Calculated properties

At the PBEsol level, La2S2Te (No. 139) (at 2 gigapascals) (remark: doubtful) shows an electron effective mass m* of 0.39 m₀.

At the PBE+D3 level, high quartz (silica) (ε_[0001] = +1%, uniaxial) shows an electron effective mass m* of 0.53 m₀. Experiment gives SiO2 (amorphous) an electron mass of 0.5 m_e (film, tunnelling effective mass, thermally grown thin oxide, Fowler-Nordheim tunnelling).

According to LDA, GaY2N3 (P3m1) has an electron effective mass m* of 0.28 m₀.

At the PBEsol level, alpha-Si3N4 (P31c) (-1% biaxial strain in the (11-20) plane) shows an electron effective mass m* of 0.68 m₀. Experiment gives Si3N4 (amorphous) an electron mass of 0.5 m_e (film, approximate value).

According to mBJ, Tl2MgZnH6 (No. 225) has an electron effective mass m* of 0.29 m₀.

At the TASK level, Cd2WMoO8 (No. 3) (ε_[001] = +2.4%, uniaxial) (remark: doubtful: the k-points may have missed a band edge, or a crossing of bands) shows an electron effective mass m* of 2.05 m₀.

At the vdW-DF level, Ba2HfZrO6 (No. 123) (at 1.5 gigapascals) shows an electron effective mass m* of 0.50 m₀.

At the rev-vdW-DF2 level, Ge4Se3Te (No. 6) shows an electron effective mass m* of 0.23 m₀.